Computed values

When substitutional Ar in W (tungsten) (#229) is calculated with LAK + defect scattering theory (remark: spin-orbit coupling would change it), the residual resistivity increase per at.% of defects, dilute limit is 16.6 μΩ cm per at.%. When a C atom (bonded to H, 2 C and Ru; one of 5 alike) of intact adsorbed RuCpEt(CO)2 on bare Mo(110) surface (adsorbed at a surface density of 0.89 × 10¹⁴ per cm²) is calculated with r2SCAN ΔSCF on r2SCAN+rVV10 geometries (remark: not checked against measurements), the core-level C 1s binding-energy shift (relative to C bonded to H, 2 C and Ru in gaseous RuCpEt(CO)2, after adding the adsorbate-free surface's work function) is -1.40 eV, the initial-state part of the C 1s shift (relative to C bonded to H, 2 C and Ru in gaseous RuCpEt(CO)2, after adding the adsorbate-free surface's work function) is 0.76 eV and the final-state (screening) part of the C 1s shift (relative to C bonded to H, 2 C and Ru in gaseous RuCpEt(CO)2, after adding the adsorbate-free surface's work function) is -2.16 eV. When interstitial C in C (Fd-3m) (charge -1, spin 1/2, about C2v symmetry, nucleus: C with 4 C at 1.56 to 1.58 Å, 2.56 Å from the atom with the most spin, mean of 2 alike) is calculated with PBEsol on HSE06 geometries, the isotropic HFCC for ¹³C is 9.07 MHz, the dipolar ¹³C hyperfine coupling constant T (A∥ = a<sub>iso</sub> + 2T) is 0.83 MHz and the Voronoi atomic spin population ρ is 0.008 electrons. When interstitial O paired with substitutional Hf on the In site in InGaZnO<sub>4</sub> (IGZO) (#10) (Ga and Zn ordered in rows, charge 0, spin 1/2, on the In site with 6 O at a mean 2.19 Å, about Cs symmetry, nucleus: In with 6 O at 2.13 to 2.28 Å, 3.04 Å from the atom with the most spin, mean of 2 alike) is calculated with DFT-HSE06 (remark: this charge is never the stable one), the quadrupolar coupling constant C<sub>Q</sub> of ¹¹⁵In is -194 MHz, the EFG asymmetry parameter η is 0.84, the Voronoi atomic spin population ρ is -0.001 electrons and the p-orbital spin population in the atom's PAW sphere is -0.001 electrons. When substitutional Cr on the Ga site in α-gallium nitride (charge 0, spin 3/2, about C1 symmetry, nucleus: N with 3 Ga at 1.95 Å and 1 Cr at 1.96 Å, 1.96 Å from the atom with the most spin) is calculated with DFT-HSE06, the principal component of A(¹⁴N) with the smallest absolute value is -2.96 MHz, the intermediate-magnitude principal value of the ¹⁴N hyperfine tensor is -3.56 MHz, the principal ¹⁴N hyperfine coupling constant of largest magnitude is -5.52 MHz and the core polarisation term of the ¹⁴N isotropic HFCC is 0.49 MHz. When the gas-phase ligand exchange Ru(dmpd)2 + Al(CH3)3 → Ru(dmpd)(CH3) + Al(dmpd)(CH3)2 (dmpd: 2,4-dimethylpentadienyl) is calculated with PBE0-D3(BJ)//ωB97X-D3(BJ) (remark: not checked against measurements), the ΔH<sub>r</sub>(T = 298 K) is 210.7 kJ/mol. When the reaction [C4H9S]* + MoCl5 → Cl* + [C4H9S]MoCl4 at a full inhibitor layer of butanethiol (bound by BuSH + OH* → C4H9S* + H2O; 3.0 per nm²), less one molecule per cell, on hydroxylated m-ZrO<sub>2</sub>(-111) with 4.5 bridging OH/nm² (in-plane cell area 1.33 nm², pressure of the gas 10 Pa) is calculated with transition-state theory on optB88-vdW//r2SCAN+rVV10 (remark: not checked against measurements; no saddle was found; the products lie above the transition state; with estimated vibrations), the log10 of the reaction probability per surface collision at 400 °C is 0.0. When the reaction 1/2 O2(g) → O(surface) on O/Cu(111) with 9.1 O atoms nm⁻² adsorbed on the originally clean surface (0.66 nm^2 surface supercell) is calculated with r2SCAN+rVV10 (remark: this method missed its lab check; a rebuilt layer, which a real surface needn't reach), the avg. reaction energy, zero to current coverage is -1.70 eV and the coverage-averaged reaction energy, 6.1 nm⁻² → this coverage is -1.55 eV.